Simulation summary

[r²SCAN+U+rVV10] RbTiSn2Cl8 (P-1): electron mass (at 21° from [011]) = 14 m_e, electron mass (at 9° from [11−1]) = 20 m_e, electron mass (at 26° from [1−11]) = 42 m_e
[r²SCAN+rVV10] Ce3LaCs4S8 (R-3m, #166): electron mass (in the ab plane) = 0.73 m_e, electron mass (along c) = 0.71 m_e
[r²SCAN+U+rVV10] Co4(C2O4)(PO4)2·2H2O (P21/c, #14): electron mass (along b) = 5.6 m_e, electron mass (at 6° from the normal to the ab plane) = 33 m_e
[r²SCAN+rVV10] MgInBr3 (Pnma): electron mass (along b) = 0.28 m_e, electron mass (along a) = 0.48 m_e, electron mass (along c) = 21 m_e
[r²SCAN+U+rVV10] Ca2MnSnCl8 (P2/m): electron mass (along b) = 0.65 m_e, electron mass (at 4° from the normal to the ab plane) = 1.6 m_e, electron mass (at 4° from a) = 17 m_e
[r²SCAN+rVV10] ZrTl3Sb3S8 (R-3m, #166): electron mass (in the ab plane) = 0.21 m_e, electron mass (along c) = 0.19 m_e
[r2SCAN] GaGe4V20S40 (I-4, #82): electron mass (in the ab plane) = 2.1 m_e, electron mass (along c) = 2.2 m_e
[r²SCAN+rVV10] Tb2Cs3Br9 (R-3c, #167): electron mass (in the ab plane) = 12 m_e, electron mass (along c) = 1.6 m_e
[r²SCAN+rVV10] InCuKCl6 (C2, #5): electron mass (at 4° from [101]) = 7.3 m_e, electron mass (along b) = 8.0 m_e, electron mass (at 4° from [10−1]) = 19 m_e
[r2SCAN] dolomite CaMg(CO3)2 (R-3): electron mass (in the ab plane) = 1.7 m_e, electron mass (along c) = 3.2 m_e
[r²SCAN+rVV10] ZnTl2GeTe4 (I-42m, #121): electron mass (in the ab plane) = 0.23 m_e, electron mass (along c) = 0.22 m_e
[r2SCAN] AgDySe2 (I41md, #109): electron mass (in the ab plane) = 0.29 m_e, electron mass (along c) = 0.16 m_e
[r²SCAN+U+rVV10] RbCoBr3 (P63/mmc): electron mass (in the ab plane) = 21 m_e, electron mass (along c) = 27 m_e
[r2SCAN] VBiEu2O6 (Cmc21, #36): electron mass (along c) = 7.3 m_e, electron mass (along a) = 16 m_e, electron mass (along b) = 22 m_e
[r2SCAN] ordered Ge0.4375Si0.5625 (P1, #1): electron mass (at 27° from [110]) = 0.30 m_e, electron mass (at 10° from [1−11]) = 0.33 m_e, electron mass (at 5° from [011]) = 0.42 m_e
[r²SCAN+rVV10] C3H3Br2Cu2N3 (P63mc, #186): electron mass (in the ab plane) = 41 m_e, electron mass (along c) = 13 m_e
[r²SCAN+rVV10] PuAgSe2 (P-421m, #113): electron mass (in the ab plane) = 3.6 m_e, electron mass (along c) = 5.7 m_e
[r2SCAN] Ca3Lu4O9 (R3): electron mass (in the ab plane) = 0.46 m_e, electron mass (along c) = 0.41 m_e
[r²SCAN+rVV10] Sn4BaTe5 (Immm, #71): electron mass (along b) = 0.054 m_e, electron mass (along a) = 0.58 m_e, electron mass (along c) = 1.0 m_e
[r²SCAN+rVV10] C7H8BBrO3 (P-1, #2): electron mass (at 6° from a) = 2.5 m_e, electron mass (at 4° from the normal to the ac plane) = 8.4 m_e, electron mass (at 24° from the normal to the ab plane) = 23 m_e
[r²SCAN+rVV10] BeCdTe2 (Pmc21, #26): electron mass (along b) = 0.18 m_e, electron mass (along a) = 0.55 m_e, electron mass (along c) = 0.80 m_e
[r²SCAN+rVV10] C40H24N2Ni2O10 (P-1): electron mass (along [10−1]) = 9.6 m_e
[r2SCAN] Zn2AgF6 (P42/mnm, #136): electron mass (in the ab plane) = 12 m_e
[r²SCAN+U] Ra3Fe2CmO9 (P-3m1, #164): electron mass (in the ab plane) = 0.51 m_e
[r2SCAN] KNiTiS3 (P21/m): electron mass (at 6° from [101]) = 2.2 m_e, electron mass (along b) = 2.7 m_e, electron mass (at 11° from [10−1]) = 20 m_e
[r²SCAN+U+rVV10] VSn2NaBr8 (P2/m, #10): electron mass (along c) = 1.7 m_e
[r2SCAN] ordered Rb0.75Li0.25Si (Pnma, #62): electron mass (along c) = 0.38 m_e, electron mass (along a) = 0.50 m_e, electron mass (along b) = 1.0 m_e
[r²SCAN+rVV10] ZnBaS2 (Pnma, #62): electron mass (along b) = 0.30 m_e, electron mass (along c) = 0.50 m_e, electron mass (along a) = 0.81 m_e
[r2SCAN] UDy2Ca3N6 (C2/m, #12): electron mass (normal to the ab plane) = 3.1 m_e, electron mass (along b) = 3.5 m_e, electron mass (along a) = 6.7 m_e
[r²SCAN+rVV10] Tl3IBr2 (Immm, #71): electron mass (along a) = 0.33 m_e, electron mass (along c) = 0.33 m_e, electron mass (along b) = 0.35 m_e
[r2SCAN] SrNb2O6 (P-31m): electron mass (in the ab plane) = 3.9 m_e, electron mass (along c) = 15 m_e
[r2SCAN] Sr6GaN5 (P63/mcm): electron mass (in the ab plane) = 0.37 m_e, electron mass (along c) = 0.32 m_e